Simulation summary

scalar-relativistic r2SCAN run on an isolated pair of neutral Rh and Pb atoms, lowest electronic state found, relative to the separate atoms (remark: not checked against measurements; lacks spin-orbit coupling, which matters here) finished: pair interaction energy at an interatomic distance of 1.1 Å = 198.9 eV, pair interaction energy at an interatomic distance of 1.2 Å = 129.6 eV, pair interaction energy at an interatomic distance of 1.3 Å = 84.78 eV, pair interaction energy at an interatomic distance of 1.4 Å = 54.63 eV, pair interaction energy at an interatomic distance of 1.5 Å = 34.27 eV, pair interaction energy at an interatomic distance of 1.6 Å = 20.86 eV
scalar-relativistic r2SCAN run on an isolated pair of neutral Te and Hf atoms, lowest electronic state found, relative to the separate atoms (remark: not checked against measurements) finished: pair interaction energy at an interatomic distance of 0.4 Å = 8200.5 eV, pair interaction energy at an interatomic distance of 0.45 Å = 5642.6 eV, pair interaction energy at an interatomic distance of 0.5 Å = 4006.8 eV, pair interaction energy at an interatomic distance of 0.6 Å = 2174.9 eV, pair interaction energy at an interatomic distance of 0.7 Å = 1241.8 eV, pair interaction energy at an interatomic distance of 0.8 Å = 731.3 eV
scalar-relativistic r2SCAN run on neutral H atom interacting with a neutral C atom in vacuum, lowest-energy state found, with respect to the isolated atoms (remark: not checked against measurements) finished: pair interaction energy at an interatomic distance of 0.05 Å = 1333.6 eV, pair interaction energy at an interatomic distance of 0.07 Å = 867.3 eV, pair interaction energy at an interatomic distance of 0.1 Å = 535.3 eV, pair interaction energy at an interatomic distance of 0.125 Å = 390.1 eV, pair interaction energy at an interatomic distance of 0.15 Å = 298.2 eV, pair interaction energy at an interatomic distance of 0.2 Å = 189.9 eV
scalar-relativistic MP2 run on neutral C atom interacting with a neutral Co atom in vacuum, lowest-energy state found, with respect to the isolated atoms (remark: not checked against measurements; far from CCSD(T), as second order isn't enough) finished: pair interaction energy at an interatomic distance of 1 Å = 9.600 eV, pair interaction energy at an interatomic distance of 1.1 Å = 1.835 eV, pair interaction energy at an interatomic distance of 1.2 Å = -3.099 eV, pair interaction energy at an interatomic distance of 1.3 Å = -6.129 eV, pair interaction energy at an interatomic distance of 1.4 Å = -7.714 eV
scalar-relativistic LDA run on an isolated pair of neutral Ge and Pb atoms, lowest electronic state found, relative to the separate atoms (remark: not checked against measurements; lacks spin-orbit coupling, which matters here) finished: pair interaction energy at an interatomic distance of 1.8 Å = 2.733 eV, pair interaction energy at an interatomic distance of 2 Å = -0.902 eV, pair interaction energy at an interatomic distance of 2.2 Å = -2.546 eV, pair interaction energy at an interatomic distance of 2.4 Å = -3.133 eV
scalar-relativistic r2SCAN run on neutral Na atom interacting with a neutral Y atom in vacuum, lowest-energy state found, with respect to the isolated atoms (remark: not checked against measurements) finished: pair interaction energy at an interatomic distance of 1.1 Å = 57.70 eV, pair interaction energy at an interatomic distance of 1.2 Å = 40.46 eV, pair interaction energy at an interatomic distance of 1.3 Å = 28.43 eV, pair interaction energy at an interatomic distance of 1.4 Å = 19.97 eV, pair interaction energy at an interatomic distance of 1.5 Å = 14.02 eV, pair interaction energy at an interatomic distance of 1.6 Å = 9.760 eV
scalar-relativistic PBE0 run on neutral Li atom interacting with a neutral Ne atom in vacuum, lowest-energy state found, with respect to the isolated atoms (remark: not checked against measurements) finished: pair interaction energy at an interatomic distance of 2 Å = 0.185 eV, pair interaction energy at an interatomic distance of 2.2 Å = 0.136 eV, pair interaction energy at an interatomic distance of 2.4 Å = 0.104 eV, pair interaction energy at an interatomic distance of 2.6 Å = 0.077 eV, pair interaction energy at an interatomic distance of 2.8 Å = 0.055 eV
scalar-relativistic r2SCAN run on an isolated pair of neutral Zr and In atoms, lowest electronic state found, relative to the separate atoms (remark: not checked against measurements; r2SCAN's free Zr atom has a configuration that isn't the lowest in CCSD(T)) finished: pair interaction energy at an interatomic distance of 1.8 Å = 9.438 eV, pair interaction energy at an interatomic distance of 2 Å = 3.737 eV, pair interaction energy at an interatomic distance of 2.2 Å = 0.591 eV, pair interaction energy at an interatomic distance of 2.4 Å = -0.953 eV, pair interaction energy at an interatomic distance of 2.6 Å = -1.588 eV
scalar-relativistic CCSD(T) run on neutral Re atom interacting with a neutral Au atom in vacuum, lowest-energy state found, with respect to the isolated atoms (remark: not checked against measurements; lacks spin-orbit coupling, which matters here) finished: pair interaction energy at an interatomic distance of 2 Å = 2.113 eV, pair interaction energy at an interatomic distance of 2.2 Å = -0.595 eV, pair interaction energy at an interatomic distance of 2.4 Å = -1.576 eV
scalar-relativistic PBE0 run on neutral Cu atom interacting with a neutral Y atom in vacuum, lowest-energy state found, with respect to the isolated atoms (remark: not checked against measurements) finished: pair interaction energy at an interatomic distance of 0.6 Å = 1010.8 eV, pair interaction energy at an interatomic distance of 0.7 Å = 550.7 eV, pair interaction energy at an interatomic distance of 0.8 Å = 311.1 eV, pair interaction energy at an interatomic distance of 0.9 Å = 184.6 eV, pair interaction energy at an interatomic distance of 1 Å = 113.6 eV, pair interaction energy at an interatomic distance of 1.1 Å = 71.21 eV
scalar-relativistic PBE0 run on an isolated pair of neutral Mg and Ir atoms, lowest electronic state found, relative to the separate atoms (remark: not checked against measurements; lacks spin-orbit coupling, which matters here) finished: pair interaction energy at an interatomic distance of 1.5 Å = 11.45 eV, pair interaction energy at an interatomic distance of 1.6 Å = 7.126 eV, pair interaction energy at an interatomic distance of 1.8 Å = 1.878 eV, pair interaction energy at an interatomic distance of 2 Å = -0.329 eV, pair interaction energy at an interatomic distance of 2.2 Å = -1.102 eV
scalar-relativistic ωB97M-V run on neutral Ar atom interacting with a neutral Hg atom in vacuum, lowest-energy state found, with respect to the isolated atoms (remark: not checked against measurements) finished: pair interaction energy at an interatomic distance of 2.2 Å = 2.441 eV, pair interaction energy at an interatomic distance of 2.4 Å = 1.309 eV, pair interaction energy at an interatomic distance of 2.6 Å = 0.689 eV, pair interaction energy at an interatomic distance of 2.8 Å = 0.350 eV, pair interaction energy at an interatomic distance of 3 Å = 0.166 eV, pair interaction energy at an interatomic distance of 3.25 Å = 0.054 eV